Calculated properties

With r2SCAN+rVV10, we obtain for tetragonal Pt₂Pd₃Cu [P4/mmm] an average DOS within approximately ±0.4 eV of the Fermi level of 1.270 states/eV per atom. Calculations on 2H-MoSe₂ [P6₃/mmc] with r2SCANh yield a calculated largest energy gap near the Fermi level of 1.423 eV and a calculated energy gap between occupied and unoccupied states of 1.423 eV. In the lab, it shows a band gap of 1.1 eV (layer-type). With DFT-HSE06, we obtain for monoclinic Cs₂AgCoI₂Cl₄ [C2/m] a calculated bandgap of 1.92 eV. Calculations on a Bi_Ge center in tetragonal ThFe₂Ge₂ [I4/mmm] (1 out of 10) with DFT-HSE06 yield a substitution energy E_sub of 1.87 eV. Calculations on Ge3As2P [C2/m] with r2SCAN+rVV10 yield a hole effective mass (harmonic mean over directions) of 0.312 m_e. With DFT-PBEsol, we obtain for the (11-20) face of rhombohedral Hf₂NbMoC₄ [R3m] (thickness t = 6.4 Å) a calculated bandgap of 0.00 eV. Calculations on tetragonal LaRuIrP₂ [P4/nmm] with PET-OMAD-S (machine-learned potential) yield a frequency of the lowest Γ-point optical mode (negative values denote imaginary frequencies) of 77.61 1/cm. Calculations on the (1 1 0) face of monoclinic Mg₂La₈In [C2/m] (thickness t = 10.4 Å) with DFT-HSE06 yield a calculated bandgap of 0.00 eV. Calculations on a Va_Rh× center in orthorhombic CdPtRh₂O₆ [Cmmm] (30-atom cell, μ_i = μ_i(pure element)) with DFT-HSE06 (remark: doubtful: it includes the strain energy of another functional's geometry) yield a defect formation energy of 6.52 eV. With r2SCAN+rVV10, we obtain for the (010) surface of Tl2ZrSe3 [P21/m] (8.0 Å film) a VBM depth below vacuum of 5.60 eV. With DFT-PBEsol, we obtain for Li substituting for Cu (site 2 of 2) in Ag5Cu3 [Pmm2] (1 in 12) an average DOS within approximately ±0.4 eV of the Fermi level of 0.277 states/eV per atom. With DFT-r2SCAN, we obtain for the (0 0 1) face of monoclinic Pt₃AgCu₈ [C2/m] (thickness t = 12.8 Å) an avg. NN distance r_NN of 2.560 angstrom. Calculations on the (001) surface of Bi3Te2Se2 [C2/m] (14.8 Å film) with r2SCAN+D4 yield a vacuum work function of 4.04 eV. With r2SCAN+D3(BJ), we obtain for a Sb_Se× center in triclinic Sb₆S₂Se₂Te₅ [P-1] (30-atom cell, μ_i = μ_i(pure element)) (remark: doubtful: it includes the strain energy of another functional's geometry) a defect formation energy of 1.00 eV. Calculations on rhombohedral Cr₂Ti₃Hf₂N₇ [R3m] with v2-sregTM yield an average DOS within approximately ±0.4 eV of the Fermi level of 0.311 states/eV per atom, a degree of spin polarisation around E_F of -24.86 % and a largest atomic spin magnetic moment of 2.325 μ_B. Calculations on NiO [Fm-3m] with DFT-PBEsol (remark: not the ground state; doubtful: the moment doesn't fit the electron count, so bands are partly filled on this k-mesh) yield an average DOS within approximately ±0.4 eV of the Fermi level of 0.861 states/eV per atom, a degree of spin polarisation around E_F of -20.36 % and a largest atomic spin magnetic moment of 0.998 μ_B. In experiments on it, the ordered moment is 1.77 μB (for Ni).